First-principles data

* YFeZnGe2 (space group P3m1): r²SCAN maximum local magnetic moment 3.09 μB, saturation magnetisation μ_0M_s 0.00 T, absolute value of the spin polarization at EF 0.00 %, E(lowest non-FM order) − E(FM) -166 meV per magnetic atom
* calcium zirconium arsenide Ca₃Zr₄As₃ (space group No. 129): r²SCAN (remark: the magnetic order is undecided) maximum local magnetic moment 0.06 μB, saturation magnetisation μ_0M_s 0.00 T, absolute value of the spin polarization at EF 0.00 %, E(lowest non-FM order) − E(FM) 0.0 meV per magnetic atom
* Mn2Ga6P (space group P21212): r²SCAN maximum local magnetic moment 2.69 μB, saturation magnetisation μ_0M_s 0.00 T, absolute value of the spin polarization at EF 0.00 %
* titanium zinc silicide Ti₂Zn₃Si (space group No. 2): r²SCAN (remark: the magnetic order is undecided) maximum local magnetic moment 1.09 μB, saturation magnetisation μ_0M_s 0.17 T, absolute value of the spin polarization at EF 8 %, E(lowest non-FM order) − E(FM) 0.0 meV per magnetic atom
* manganese gallium boride Mn₃GaB (space group No. 221): r²SCAN maximum local magnetic moment 3.03 μB, saturation magnetisation μ_0M_s 1.72 T, absolute value of the spin polarization at EF 16 %, E(lowest non-FM order) − E(FM) 54 meV per magnetic atom
* CrVO3 (space group Ibca): r2SCAN+U (remark: the magnetic order is undecided) maximum local magnetic moment 2.46 μB, saturation magnetisation μ_0M_s 0.69 T, E(lowest non-FM order) − E(FM) -1 meV per magnetic atom
* cobalt vanadium oxide Co₂VO₅ (space group No. 9): r2SCAN+U maximum local magnetic moment 2.86 μB, saturation magnetisation μ_0M_s 0.00 T
* gallium iridium oxide Ga₂IrO₅ (space group No. 166): r²SCAN (remark: the magnetic order is undecided) maximum local magnetic moment 0.08 μB, saturation magnetisation μ_0M_s 0.02 T, absolute value of the spin polarization at EF 0.00 %, E(lowest non-FM order) − E(FM) 1 meV per magnetic atom